Calculated properties

At the vdW-DF-cx level, HfHg2 (space group Fd-3m) shows a near-Fermi-level density of states (DOS, window half-width ≈ 0.2 eV) of 1.098 states/eV per atom.

According to SCAN, TaNb2CN2 (space group Imm2) (biaxially strained by +3% in the (001) plane) has a near-Fermi-level density of states (DOS, window half-width ≈ 0.2 eV) of 0.316 states/eV per atom.

According to SCAN, Hf2NiCu (space group Amm2) (biaxially strained by +1% in the (001) plane) has a near-Fermi-level density of states (DOS, window half-width ≈ 0.2 eV) of 0.878 states/eV per atom and an avg. Fermi velocity vF of 2.404 10⁵ m/s.

At the PBEsol level, AlB2-type YB2 (biaxially strained by +2% in the (0001) plane, cell otherwise fixed) shows a near-Fermi-level density of states (DOS, window half-width ≈ 0.2 eV) of 0.325 states/eV per atom and an avg. Fermi velocity vF of 6.009 10⁵ m/s.

According to PBEsol, PtCuAl5 (space group Cm) has a near-Fermi-level density of states (DOS, window half-width ≈ 0.2 eV) of 0.340 states/eV per atom.

According to LDA, Ti4Si3Ge (space group P2/m) has a near-Fermi-level density of states (DOS, window half-width ≈ 0.2 eV) of 0.537 states/eV per atom.

At the PBE level, Hf2VCN2 (space group P3m1) (at the lattice parameters of Hf2ZrCN2) shows a near-Fermi-level density of states (DOS, window half-width ≈ 0.2 eV) of 0.454 states/eV per atom, a ħω_p (directional average) of 3.614 eV, an ab-plane unscreened plasma frequency of 4.290 eV, a ħω_p,c of 1.545 eV, a mean ρ0 × λ over crystal directions of 14.73 10⁻¹⁶ Ω m² and an in-plane ρλ product of 10.63 10⁻¹⁶ Ω m².

At the LDA level, Ni4GeSi3 (space group R3) (+3% biaxial strain in the (10-10) plane, other dimensions held) shows a near-Fermi-level density of states (DOS, window half-width ≈ 0.2 eV) of 0.403 states/eV per atom.

According to LAK, In5Bi3 (space group R3m) (at the lattice parameters of Bi3Sb5) has a near-Fermi-level density of states (DOS, window half-width ≈ 0.2 eV) of 0.476 states/eV per atom.

According to rSCAN, Co3Pt2Pd3 (space group P4mm) has a near-Fermi-level density of states (DOS, window half-width ≈ 0.2 eV) of 0.738 states/eV per atom, a spin polarisation near the Fermi level of -52.95 % and a largest local spin magnetic moment μ_spin of 2.121 Bohr magnetons.

At the PBE level, Ga2NAs (space group C2/m) shows a near-Fermi-level density of states (DOS, window half-width ≈ 0.2 eV) of 0.117 states/eV per atom.

According to MS2, antiperovskite La3InN (space group Pm-3m) (biaxially strained by -1.2% in the (001) plane) has a near-Fermi-level density of states (DOS, window half-width ≈ 0.2 eV) of 0.483 states/eV per atom.

At the PBE level, Tl2MnCoBr6 (space group P-3m1) (+2.25% biaxial strain in the (0001) plane, other dimensions held) shows a near-Fermi-level density of states (DOS, window half-width ≈ 0.2 eV) of 0.683 states/eV per atom, a largest local spin magnetic moment μ_spin of 4.255 Bohr magnetons, an E_strained − E_unstrained of 2.087 meV atom⁻¹ and a direction-averaged in-plane stress σip (positive for tension) of 0.494 GPa.

According to PBE, HfTiSiGe (space group Pmm2) (pressurized to 8 GPa) has a near-Fermi-level density of states (DOS, window half-width ≈ 0.2 eV) of 0.507 states/eV per atom.

At the r2SCAN+rVV10 level, TiTaO4 (space group R-3m) shows a near-Fermi-level density of states (DOS, window half-width ≈ 0.2 eV) of 0.700 states/eV per atom, a spin polarisation near the Fermi level of 99.82 % and a largest local spin magnetic moment μ_spin of 0.897 Bohr magnetons.

At the PBE level, CoNiCu (space group I4mm) shows a near-Fermi-level density of states (DOS, window half-width ≈ 0.2 eV) of 0.948 states/eV per atom, an avg. Fermi velocity vF of 3.040 10⁵ m/s, a spin polarisation near the Fermi level of -63.19 %, a largest local spin magnetic moment μ_spin of 1.674 Bohr magnetons, a ħω_p (directional average) of 6.000 eV and an ab-plane unscreened plasma frequency of 6.116 eV.

According to PW91, Ti5RuAlC3 (space group R3m) (under uniaxial strain of +3% in the [0001] direction) has a near-Fermi-level density of states (DOS, window half-width ≈ 0.2 eV) of 0.459 states/eV per atom.

At the PBE level, VMoN2 (space group P-3m1) shows a near-Fermi-level density of states (DOS, window half-width ≈ 0.2 eV) of 0.488 states/eV per atom.

At the optB88-vdW level, Ta3Hf2N5 (space group Amm2) shows a near-Fermi-level density of states (DOS, window half-width ≈ 0.2 eV) of 0.472 states/eV per atom.

At the PBE level, SrCaHfIrO6 (space group I-4) shows a near-Fermi-level density of states (DOS, window half-width ≈ 0.2 eV) of 0.419 states/eV per atom, a spin polarisation near the Fermi level of -58.89 % and a largest local spin magnetic moment μ_spin of 0.551 Bohr magnetons.

At the r2SCAN level, ScY (space group R-3m) shows a near-Fermi-level density of states (DOS, window half-width ≈ 0.2 eV) of 1.673 states/eV per atom and an avg. Fermi velocity vF of 2.752 10⁵ m/s.

According to PBEsol+SOC, LaPd2 (space group P6/mmm) (biaxially strained by -1% in the (0001) plane) has a near-Fermi-level density of states (DOS, window half-width ≈ 0.2 eV) of 0.654 states/eV per atom and an avg. Fermi velocity vF of 3.958 10⁵ m/s.

At the PBEsol level, rock-salt ZrC (space group Fm-3m) shows a near-Fermi-level density of states (DOS, window half-width ≈ 0.2 eV) of 0.154 states/eV per atom and an avg. Fermi velocity vF of 5.642 10⁵ m/s.

According to LDA, Pt2Si (space group P6_3/mmc) (pressurized to 20 GPa) has a near-Fermi-level density of states (DOS, window half-width ≈ 0.2 eV) of 0.432 states/eV per atom.